Calculated properties

underdense amorphous InGaZnO4 of density 5.24 g/cm³, Ga atom (neighbours O at 1.80, 1.83, 1.87 and 1.87 Å; nearest metal Zn at 2.84 Å), pristine, quenched model 3; DFT (r2SCAN) (remark: not checked against measurements; a learned potential made the glass); ΔEB(Ga 1s, initial state) with respect to the pristine-film Ga average -0.14 eV
free-standing (001)-cut membrane of rutile-structured TiO2 (P42/mnm) comprising 5 cationic layers, pristine surface; one-shot HSE06 on r2SCAN+rVV10 orbitals and geometries (remark: not checked against measurements); specific surface energy (mean of both faces) 1.74 J/m²
surface reaction CH3C(C)CH_ads → CH3CC_ads + CH_ads at the Al/Ni-terminated (110) surface of NiAl; RPBE//rev-vdW-DF2; Ea from the adsorbed reactant 1.21 eV
neutral Rb atom interacting with a neutral Cs atom in vacuum, lowest state found, referenced to the free atoms; scalar-relativistic ωB97M-V (remark: not checked against measurements); interatomic potential at 0.8 Å 618.7 eV; interatomic potential at 0.9 Å 399.8 eV; interatomic potential at 1 Å 271.5 eV; interatomic potential at 1.1 Å 190.6 eV; interatomic potential at 1.2 Å 136.4 eV; interatomic potential at 1.3 Å 98.23 eV
CCHCHCHC* dissociation into CHCHCHC* and C* on the Ru/Si-terminated (110) surface of CsCl-type RuSi; rev-vdW-DF2 (remark: this method missed its lab check); Ea from the adsorbed reactant 1.66 eV
F_O in amorphous In-Ga oxide (In:Ga = 1:1), at an O site with original Ga–O bonds of 1.82 and 2.01 Å and In–O bonds of 2.16 and 2.20 Å; HSE06 (relaxed in HSE06) (remark: a learned potential made the glass; not checked against measurements; one site in one model); transition level ε(+1/-1) measured down from the CBM -0.97 eV
titanium disilicide in Fddd, B_i diffusion, a < b < c setting, in the [010] direction, where diffusion is fastest; r2SCAN+rVV10 + harmonic transition-state theory on rescaled r2SCAN geometries and vibrations (remark: not checked against measurements); log10 of the diffusion coefficient in m²/s at 100 °C -29.1; log10 of the diffusion coefficient in m²/s at 400 °C -18.7; log10 of the diffusion coefficient in m²/s at 800 °C -13.9; effective activation energy of diffusivity, −kB d(ln D)/d(1/T), at 400 °C 1.72 eV; base-10 logarithm of the Arrhenius prefactor for diffusion in m²/s at 400 °C -5.8
Ti(CH3C(CH2)CH3)(N(CH3)2)2Cl adsorbed on Al-terminated γ-TiAl(110); rev-vdW-DF2 (remark: some starts fell apart, so it may be short-lived); d(Ti_ads–Al_surf), shortest 2.77 Å; shortest Ti_ads–Ti_surf distance 2.78 Å; d(C_ads–Al_surf), shortest 2.10 Å; d(N_ads–Al_surf), shortest 1.95 Å; d(Cl_ads–Al_surf), shortest 2.42 Å; d(Ti–C) in the adsorbate 2.22 Å
borophosphosilicate glass (BPSG) with 3 B and 2 P atoms per 14 Si atoms (Si28B6P4O75 cell), reaction B-O + H2O → B-OH + H-O of one molecule with one B-O bond, one representative bond, r = 1.35 Å, attacked atom B (neighbors O ×3), leaving atom O (neighbors B ×1, Si ×1, bond angle 142°); transition-state theory on r2SCAN+rVV10 (remark: not checked against measurements; the glass is a bond-switching model; no tunnelling or back reaction); log10(A/s⁻¹) at 25 °C (ZPE term included in A) 13.4; decadic logarithm of the rate coefficient in s⁻¹ for a molecule in the site neighbouring the bond at 400 °C 2.7; log10 of the number of reactions per bond per second at 400 °C when equilibrated with the gas at 1 bar -0.5; log10(A/s⁻¹) at 400 °C (ZPE term included in A) 12.3; decadic logarithm of the rate coefficient in s⁻¹ for a molecule in the site neighbouring the bond at 900 °C 6.5; log10 of the number of reactions per bond per second at 900 °C when equilibrated with the gas at 1 bar 1.8
N-covered Ru(0001) at a coverage of 7.9 N atoms/nm², starting from the clean surface, removal of one surface atom as Ru(g), periodic surface cell, 0.76 nm² in area; RPBE//r2SCAN+rVV10 (remark: not checked against measurements; an upper bound); E_removal (easiest site found, any ligands from the surface) 7.59 eV
transition state in the aqueous cleavage of the B-O bond of [BF3-OH]⁻ by HF with H3O⁺, 3 further explicit waters, etchant at 1 mol/L, its parts already together, direct path with no adduct; at this point: B-F forms, B-O breaks and H transfer; B3LYP-D4/C-PCM; d(B–O) for the bond to the leaving group 2.487 Å; absolute value of the imaginary frequency 150 cm⁻¹; length of the forming B–F bond 2.360 Å; attack angle relative to the bond to the leaving group 173 degrees
F_N substitution in the TiN(001)/amorphous HfO2/TiN(001) sandwich containing 5.2 extra O per nm², outermost electrode layer at interface 1, site coordinated by 1 Hf + 5 Ti, 8.6×10¹³ cm⁻²; DFT (r2SCAN) (remark: one site in one model; includes another atom's leaving its site; includes a wider rearrangement of the stack; not checked against measurements); E_f at the electrode's EF (F2 and N2 molecule references) -3.18 eV
Ir adatom on bare InP(110); rev-vdW-DF2 (remark: the same calculation in r2SCAN+rVV10 missed its lab check on metal adatoms; the adatom is metastable, as it's lower once it enters or rearranges the surface; it lies within the top layers, so is no ordinary adatom); adatom adsorption energy, E_ads = E(slab+atom) − E(slab) − E(atom) -5.483 eV
In-Ga-Zn oxide (amorphous, 4:2:3 metal atomic ratio), O atom (bonded to 1 In, 1 Ga and 1 Zn; to 2 In, 1 Ga and 1 Zn without the defect; 3.30 Å from the defect) at interstitial H (charge -1; as a hydroxyl; nearest metals In at 2.6 Å, In at 2.7 Å, In at 2.8 Å, In at 2.8 Å and Zn at 3.1 Å); DFT (r2SCAN) (remark: such values missed their lab check; a learned potential made the glass; it may ionize in a larger cell; metals trap two of the electrons, and in HSE06 such forms are almost never as stable as charge +1; includes a lasting rearrangement of the glass); ¹⁷O quadrupolar coupling constant C_Q 4.70 MHz; η (EFG) 0.23
HZO in Pc, nearest-neighbor C_O–C_O pair, polar orthorhombic phase, Hf and Zr in alternate (001) planes, charge 0, at a 4-fold site of O, C1 symmetry, atom: the other of the defect's two C, with 1 C, 2 Zr and 2 Hf as neighbours; DFT (r2SCAN); on-site force constant along the stiffest axis (all other atoms fixed) 48.4 eV/Å²; self-force constant along the middle principal axis with the rest of the lattice frozen 23.0 eV/Å²; lowest eigenvalue of the single-atom Hessian (all other atoms frozen) 7.61 eV/Å²
the gas-phase dissociative ionization e⁻ + SiClBr3 → SiClBr2⁺ + Br + 2 e⁻; CCSD(T)//ωB97X-D3(BJ) (remark: not checked against measurements); 0 K thermochemical limit for the reaction 11.45 eV